Computed values

interstitial oxygen in amorphous InGaZnO$_{4}$, at a site where it rests at charge 0 as a peroxide ion, with O bonded to Ga at 2.00 Å, Zn at 2.28 Å, and O bonded to Ga at 1.93 Å, Zn at 2.14 Å, In at 2.43 Å by DD-PBE0 (remark: a learned potential made the glass; not checked against measurements, and a related check on crystals missed; a single hole may be bound too weakly; one site in one model; a lower form of another sort isn't counted) -> transition level below conduction band (0/-1) 0.53 eV, transition level above valence band (0/-1) 2.77 eV